Calculations on an In atom (bonded to 5 O at 2.11 to 2.33 Å) in amorphous In-Ga-Zn-O (In:Ga:Zn = 10:1:1) (quenched, defect-free, sample ID 6) with r2SCAN with semicore states (remark: such values missed their lab check, which had only other elements; a learned potential made the glass; the sign means little, as η is near 1) yield a ¹¹⁵In quadrupolar coupling constant C_Q of 191 MHz. With HSE06 on r2SCAN geometries, we obtain for an In atom (with a share of the trapped electrons; neighbours O at 2.13, 2.19, 2.21, 2.28 and 2.41 Å; nearest metal Ga at 2.63 Å; 1.92 Å from the defect) at an O vacancy (charge 0; the missing O was bonded to 1 In and 2 Ga; nearest metals Ga at 1.5 Å, In at 1.9 Å, Ga at 2.2 Å, Ga at 3.4 Å and Ga at 3.5 Å) in amorphous In-Ga-Zn oxide (In:Ga:Zn = 3:2:1) (remark: such values missed their lab check, which had only other elements; a learned potential made the glass) a ¹¹⁵In quadrupolar coupling constant C_Q of -249 MHz and an EFG asymmetry parameter η of 0.57. With HSE06 on r2SCAN geometries, we obtain for an In atom (bonded to 5 O; 3.37 Å from the defect) at an O vacancy with one H 3.9 Å away (charge -1; as H on metal; the missing O was bonded to 2 In and 1 Zn; the metals nearest to the vacant site are Ga at 1.1 Å, Zn at 1.8 Å, Zn at 2.0 Å, In at 3.3 Å and Zn at 3.4 Å) in amorphous In-Ga-Zn-O (In:Ga:Zn = 3:1:1) (remark: such values missed their lab check, which had only other elements; a learned potential made the glass; it may ionize in a larger cell; metals trap two of the electrons, and in HSE06 such forms are almost never as stable as charge +1) a ¹¹⁵In quadrupolar coupling constant C_Q of 235 MHz. Calculations on an In atom (bonded to 6 O; 2.72 Å from the defect) at an O vacancy holding two H (charge +2; as one H on metal and a hydroxyl; the missing O was bonded to 2 In and 1 Ga; nearest metals Ga at 1.9 Å, In at 2.2 Å, In at 2.2 Å, In at 3.4 Å and In at 3.7 Å) in amorphous In-Ga mixed oxide with a molar In-to-Ga ratio of 2:1 with r2SCAN (remark: such values missed their lab check, which had only other elements; a learned potential made the glass) yield a ¹¹⁵In quadrupolar coupling constant C_Q of 275 MHz and an EFG asymmetry parameter η of 0.52.